Simulation summary

β-Ga<sub>2</sub>O<sub>3</sub> (C2/m) with substitutional Mo_Ga at a concentration of 3.2×10²¹ cm⁻³ (8.33% of Ga sites), ordered array of neutral impurities, 6 nearest-neighbor O, pure host's r2SCAN lattice, spin-orbit coupling neglected by LAK on r2SCAN geometries (remark: not checked against measurements) → calculated mean energy of the lowest majority-spin impurity band in the gap (above the valence band edge) 2.26 eV, calculated bottom of the lowest majority-spin impurity band in the gap (above the valence band edge) 2.12 eV, calculated top of the lowest majority-spin impurity band in the gap (above the valence band edge) 2.37 eV, occupancy of the lowest majority-spin impurity band in the band gap 100 %, share on Mo of the lowest majority-spin impurity band in the gap 82 %, share on Mo's neighbors of the lowest majority-spin impurity band in the gap 10 %
antimony-doped 4H-SiC (P6_3mc) containing 3.0×10²¹ cm⁻³ of substitutional Sb_C (6.25% of that sublattice), uncharged dopants in a regular array, each on a hexagonal site next to 4 silicon atoms, r2SCAN lattice as before doping, 3m symmetry at the dopant, SOC ignored by HSE06 on r2SCAN geometries (remark: not checked against measurements; another form is close in energy, and other methods may prefer it; the valence band edge is ill-defined) → calculated mean energy of the lowest majority-spin impurity band in the gap (above the valence band edge) 0.080 eV, calculated bottom of the lowest majority-spin impurity band in the gap (above the valence band edge) -0.27 eV, calculated top of the lowest majority-spin impurity band in the gap (above the valence band edge) 0.90 eV, occupancy of the lowest majority-spin impurity band in the band gap 100 %, share on Sb of the lowest majority-spin impurity band in the gap 36 %, share on Sb's neighbors of the lowest majority-spin impurity band in the gap 16 %